With HSE, we obtain for (C_Se–V_Se) pair, both in one Se plane, in free-standing trigonal-prismatic (2H) monolayer WSe$_{2}$ (remark: not checked against measurements) a formation energy when neutral (from graphite and solid Se) of 6.26 eV. Calculations on interstitial Ti inside the layer in free-standing monolayer 2H-MoS2 with r2SCAN+rVV10 (remark: the same atoms are lower as another defect; not checked against measurements) yield a formation energy of the neutral defect relative to hcp Ti of 3.39 eV. With HSE, we obtain for OH on N's site in free-standing monolayer h-BN (remark: not checked against measurements) a formation energy when neutral (from O2 gas, H2 gas and N2 gas) of -0.54 eV. With rev-vdW-DF2, we obtain for Cl on S's site beside a vacancy of S in the same plane in free-standing monolayer 2H-WS2 (remark: a lower bound, as the guest's own compounds aren't counted; not checked against measurements) a neutral dopant formation energy in W-rich conditions with Cl$_{2}$(g) as the Cl reference of 1.49 eV and a neutral dopant formation energy in S-rich conditions with Cl$_{2}$(g) as the Cl reference of 3.98 eV. With HSE, we obtain for the CH-on-Se defect in unsupported monolayer InSe (remark: not checked against measurements) a formation energy when neutral (from graphite, H2 gas and solid Se) of 3.79 eV. Calculations on Ta on Zr's site in free-standing monolayer 1T-ZrSe2 with HSE (remark: not checked against measurements) yield a formation energy when neutral (from bcc Ta and hcp Zr) of 2.37 eV. Calculations on Fe on Pt's site in free-standing monolayer 1T-PtSe2 with HSE (remark: a hybrid suits the metal reservoir poorly; not checked against measurements) yield a formation energy when neutral (from bcc Fe and fcc Pt) of 0.98 eV. With r2SCAN+rVV10, we obtain for C substituting for Sn in free-standing monolayer 1T-SnS$_{2}$ (remark: a lower bound, as the guest's own compounds aren't counted; not checked against measurements) a neutral formation energy, Sn-rich, with C from graphite of 4.72 eV and a neutral formation energy, S-rich, with C from graphite of 3.34 eV.